Simulation summary

Task: estimate the r2SCAN+U result for FeIr(BO3)2 (R-3).
Answer: theoretical band gap 1.0 eV

Task: estimate the r²SCAN result for YSc2TiN4 (I4/mmm).
Answer: density 5.03 g cm⁻³, ΔE vs. competing phases 100 meV per atom, atomisation energy per atom 6.47 eV atom⁻¹ and electronic density of states at the Fermi level N(EF) 0.19 per eV per atom

Q: What does r2SCAN+D4 give for LiOH·3H₂O (#1)?
A: The theoretical Eg^dir is 5.35 eV.

Q: What does r2SCAN+U+rVV10 give for CrSr₂O₃Br (#129)?
A: The cell volume per atom is 16 A^3/atom.